First-principles data

We ran r²SCAN on Co2MoTe6 in P-31m and found that its magnetization M is 0.00 μB/atom.
When Ca7Cl28Ge4 in P-1 is calculated with r²SCAN+rVV10, the magnetization M is 0.00 μB/atom.